{"formula": "InGaAl₄Sb₆", "sg": "P1", "case": "neutral vacant antimony site (site 5 of 6), vs. pure elements, 24 atoms/cell", "xc": "HSE", "remark": "doubtful: it includes the strain energy of another functional's geometry", "formation energy [eV]": 3.32}
{"formula": "Pb₂FeTaO₆", "sg": "Amm2", "case": "neutral vacant lead site, vs. pure elements, 30 atoms/cell", "xc": "HSE", "remark": "not the ground state; doubtful: it includes the strain energy of another functional's geometry", "formation energy [eV]": 4.35}
{"formula": "InAlSe3", "sg": "Cmc21", "case": "neutral In-on-Al antisite, 30-atom cell, from the pure elements", "xc": "rVV10", "formation energy [eV]": 0.97}
{"formula": "MgB2S4", "sg": "I4/m", "case": "neutral S vacancy, 56-atom cell, from the pure elements", "xc": "GGA-PBEsol", "formation energy [eV]": 3.20}
{"formula": "Mg₃Zn₈Sn", "sg": "P3m1", "case": "neutral hydrogen interstitial defect, vs. pure elements, 36 atoms/cell", "xc": "PET-OMat-S (machine-learned potential)", "formation energy [eV]": 0.70}
{"formula": "In₂S₅", "sg": "Cc", "case": "neutral vacant sulfur site (site 3 of 5), 28-atom supercell, In-rich conditions", "xc": "PET-OMat-S (machine-learned potential)", "remark": "doubtful: this method may have relaxed the cell to another structure than the given one", "formation energy [eV]": 0.13}
{"formula": "Hf₆NS", "sg": "P3̄1c", "case": "neutral vacant sulfur site, vs. pure elements, 32 atoms/cell", "xc": "PET-OMAD-S (machine-learned potential)", "formation energy [eV]": 3.33}
{"formula": "Ti₂NbAl₉", "sg": "Immm", "case": "neutral vacant aluminum site (site 3 of 4), vs. pure elements, 36 atoms/cell", "xc": "r²SCAN", "formation energy [eV]": 2.85}
{"formula": "ScPdAuAg", "sg": "I4̄m2", "case": "neutral hydrogen interstitial defect, vs. pure elements, 32 atoms/cell", "xc": "GAM", "remark": "doubtful: it includes the strain energy of another functional's geometry", "formation energy [eV]": 0.45}
{"formula": "ordered AlP₀.₇₅As₀.₂₅", "sg": "Amm2", "case": "neutral vacant phosphorus site (site 2 of 4), vs. pure elements, 32 atoms/cell", "xc": "HSE", "remark": "doubtful: it includes the strain energy of another functional's geometry", "formation energy [eV]": 4.61}
{"formula": "Ti₄CO₅", "sg": "P1̄", "case": "neutral vacant titanium site (next to 2 C and 4 O), vs. pure elements, 30 atoms/cell", "xc": "HSE", "remark": "doubtful: it includes the strain energy of another functional's geometry", "formation energy [eV]": 3.81}
{"formula": "ZrCo5", "sg": "F-43m", "case": "neutral Co vacancy (16-fold site), 24-atom cell, Co-rich", "xc": "GAM", "formation energy [eV]": 3.21}
{"formula": "BaCu2In", "sg": "R-3m", "case": "neutral O interstitial, 32-atom cell, from the pure elements", "xc": "HSE", "remark": "doubtful: it includes the strain energy of another functional's geometry", "formation energy [eV]": -3.58}
{"formula": "CaPbSn₂O₆", "sg": "Amm2", "case": "neutral oxygen self-interstitial, vs. pure elements, 30 atoms/cell", "xc": "mBEEF", "remark": "doubtful: it includes the strain energy of another functional's geometry", "formation energy [eV]": 0.55}
{"formula": "YCu₂Ga₂", "sg": "P4/nmm", "case": "neutral vacant gallium site (5-fold site), vs. pure elements, 30 atoms/cell", "xc": "r²SCAN", "formation energy [eV]": 2.15}
{"formula": "Hf₂WCr₃", "sg": "R3̄m", "case": "neutral chromium antisite on the hafnium site, vs. pure elements, 24 atoms/cell", "xc": "GGA-PBEsol", "formation energy [eV]": 1.90}